Simulation summary

alpha-Al2O3 [R-3c], F on O's site next to interstitial H, charge -1, spin 1/2, about C1 symmetry, nucleus: Al with 1 H at 1.58 Å and 5 O at 1.88 to 2.15 Å, 3.6 Å from the atom with the most spin; DD-PBE0 on HSE06 geometries (remark: this charge is never the stable one; the isotropic part lacks core polarization); isotropic ²⁷Al HFCC 287 MHz; axial part b of the aluminum-27 hyperfine interaction (A∥ = A_iso + 2b) 9.66 MHz
wurtzite AlN [P63mc], N on Al's site, charge +1, spin 1/2, about Cs symmetry, nucleus: Al with 4 N at 1.85 to 1.98 Å, 2.8 Å from the atom with the most spin, mean of 2 alike; PBEsol on HSE06 geometries (remark: the isotropic part lacks core polarization); isotropic ²⁷Al HFCC 36.6 MHz; axial part b of the aluminum-27 hyperfine interaction (A∥ = A_iso + 2b) 3.26 MHz